Calculated properties

DFT (r2SCAN) predicts that the Fe-Ni-Al compound Fe2Ni5Al (#139) has a DOS at the Fermi level of 0.60 per eV per atom.

DFT (r2SCAN) gives the Hf-Ag compound Hf2Ag (#139) a DOS at the Fermi level of 0.37 per eV per atom.

DFT (r2SCAN) gives the calcium nickel carbide Ca4Ni3C5 (#12) a DOS at the Fermi level of 0.20 per eV per atom.

DFT (r2SCAN) predicts that CaScGa2 (Amm2) has a DOS at the Fermi level of 0.43 per eV per atom.